{"compound": "VCo2Ga", "space_group": "Fm-3m", "system": "Ir substituting for Co, 25% Ir", "method": "LDA", "density of states within about 0.4 eV of the Fermi level [states/eV per atom]": 1.015, "spin polarisation near the Fermi level [%]": 22.79}
{"compound": "IrMn₅(101̄0) surface", "space_group": "P6̄2m, #189", "system": "11.3 Å thick film", "method": "HISS", "calculated band gap [eV]": 0.00}
{"compound": "BaPt₂Zn₄", "system": "(100) slab, roughly 8 angstroms thick, using the ordered phase's crystallographic axes", "method": "LDA", "work function [eV]": 3.60}
{"compound": "disilicon carbide(100) surface", "space_group": "I4̄m2, #119", "system": "8.1 Å thick film", "method": "HSE06", "work function [eV]": 4.63}
{"compound": "KNaPtTe₂", "space_group": "Cmc2₁, #36", "system": "Sb atom occupying a Te lattice site (7-fold site), 1 out of 12", "method": "PBEsol", "substitution energy [eV]": 1.20}
{"compound": "BiFrNa₂", "system": "(010) slab, roughly 8 angstroms thick, using the ordered phase's crystallographic axes", "method": "r2SCAN", "electron affinity [eV]": 2.23}
{"compound": "ordered In₀.₄Al₀.₆Sb(100) surface", "space_group": "I4̄m2, #119", "system": "8.9 Å thick film", "method": "PET-MAD-S 1.6 (machine-learned potential)", "surface energy [J/m2]": 0.56}
{"compound": "AlCu₄GaScTi", "space_group": "P4/mmm, #123", "system": "Sn atom occupying an Al lattice site, 1 out of 4", "method": "PBEsol", "density of states within about 0.4 eV of the Fermi level [states/eV per atom]": 0.324}
{"compound": "MgAg3Zn3", "system": "(0001) film, about 9 Å thick (on the ordered crystal's own axes), with Au for the outermost Ag", "method": "HSE06", "calculated band gap [eV]": 0.00}
{"compound": "AgBa₂Sr", "space_group": "R3m, #160", "system": "neutral vacant Sr site, 28 atoms per supercell", "method": "HSEsol", "density of states within about 0.4 eV of the Fermi level [states/eV per atom]": 1.049}
{"compound": "S₂TeZn₃", "space_group": "P3m1, #156", "method": "LDA", "elastic constant C33 [GPa]": 134.0, "elastic constant C44 [GPa]": 26.78, "Poisson's ratio (Hill average)": 0.305}
{"compound": "Ag₂GeHgS₄", "space_group": "I4̄2m, #121", "system": "O atom occupying a S lattice site, 1 out of 16", "method": "SevenNet-0 (machine-learned potential)", "substitution energy [eV]": -0.95}
{"compound": "LiMnS₄Zr", "space_group": "Imma, #74", "method": "r2SCAN", "lattice constant a [Å]": 7.417, "lattice constant b [Å]": 7.523, "lattice constant c [Å]": 10.10, "density [g/cm³]": 3.317, "mean distance to the nearest neighbour [Å]": 2.423, "mean distance from Li to its 4 nearest neighbours [Å]": 2.402}
{"compound": "AsLa₈S₃Se₄", "space_group": "R3̄m, #166", "system": "neutral vacant S site, 32-atom supercell, referenced to the pure elements", "method": "PET-MAD-S 1.6 (machine-learned potential)", "formation energy [eV]": 5.35}
{"compound": "Co₄Ni(001) surface", "space_group": "Immm, #71", "system": "6.1 Å thick film", "method": "PBEsol", "magnetic moment [μB/atom]": 1.52}
{"compound": "C₃Hf₂V(110) surface", "space_group": "I4/mmm, #139", "system": "9.0 Å thick film", "method": "PBEsol", "surface energy [J/m2]": 1.50}
{"compound": "Zr3Ti4As4", "space_group": "Immm", "system": "neutral Ti-on-As antisite (9-fold site), 33-atom cell", "method": "r2SCAN", "mean outward shift of the defect site's first shell of neighbours [Å]": 0.072, "largest shift of a host atom [Å]": 0.231}
{"compound": "Fe₂MnNi", "space_group": "P3m1, #156", "method": "r2SCAN", "formation energy [eV/atom]": 0.12}
{"compound": "Ni7B3", "space_group": "P63mc", "system": "neutral Ni vacancy (site 3 of 3), 40-atom cell", "method": "PBEsol", "density of states within about 0.4 eV of the Fermi level [states/eV per atom]": 0.590}
{"compound": "Au₂Cu(010) surface", "space_group": "Pnma, #62", "system": "8.0 Å thick film", "method": "vdW-DF3-opt1", "work function [eV]": 5.13}
{"compound": "BaLa₂Pt", "space_group": "R3̄m, #166", "system": "neutral vacant La site, 28 atoms per supercell", "method": "r2SCAN", "mean outward shift of the defect site's first shell of neighbours [Å]": -0.203, "largest shift of a host atom [Å]": 0.218}
{"compound": "CsKAgSb", "space_group": "Ama2", "system": "(110) surface, 10.2 Å film", "method": "r2SCAN", "surface energy [J/m2]": 0.40}
{"compound": "AuInZr(110) surface", "space_group": "F4̄3m, #216", "system": "20.4 Å thick film", "method": "optB88-vdW", "work function [eV]": 4.32}
{"compound": "AuCa₂Sr", "space_group": "P4mm, #99", "method": "PET-MAD-S 1.6 (machine-learned potential)", "volume [Å³/atom]": 34.9}
{"compound": "Ag₆SbSn", "space_group": "P4/mmm, #123", "system": "Pb atom occupying a Sn lattice site, 1 out of 4", "method": "LDA", "remark": "doubtful: it includes the strain energy of another functional's geometry", "substitution energy [eV]": 0.33}
{"compound": "Al₄CuNi₃", "space_group": "Pmmm, #47", "system": "neutral vacant Al site (next to 4 Cu and 4 Ni), 32 atoms per supercell", "method": "r2SCAN", "density of states within about 0.4 eV of the Fermi level [states/eV per atom]": 0.364}
{"compound": "Au₃Cu₃Y₈Zn₂", "space_group": "I4/mmm, #139", "method": "BEEF-vdW", "remark": "doubtful: it includes the strain energy of another functional's geometry", "energy of mixing from Y4Au3Zn and Y4Cu3Zn in the P4/mmm structure [meV/atom]": 2.326}
{"compound": "MoO₂Rb₂S₂(001) surface", "space_group": "C2/c, #15", "system": "8.4 Å thick film", "method": "LDA", "ionization potential [eV]": 5.92}
{"compound": "Mn2VPO7", "space_group": "Cm", "system": "neutral Li interstitial, 33-atom cell", "method": "mTASK", "net spin moment of the cell [μB]": 31, "largest spin moment on one atom [μB]": 4.674}
{"compound": "Ga₂MgNb", "space_group": "P4/mmm, #123", "system": "Cd atom occupying a Mg lattice site, 1 out of 8", "method": "r2SCAN", "density of states within about 0.4 eV of the Fermi level [states/eV per atom]": 0.479}
{"compound": "Ti2Nb3Ge3", "space_group": "P63/mcm", "system": "Zr substituting for Ti, 1 in 8", "method": "SevenNet-0 (machine-learned potential)", "substitution energy [eV]": 0.47}
{"compound": "Rb₆SeTe₅", "space_group": "P31m, #157", "method": "r2SCAN", "remark": "doubtful: the cell and its end members may not have kept one structure", "energy of mixing from RbSe and RbTe in the P-62m structure [meV/atom]": 2.178}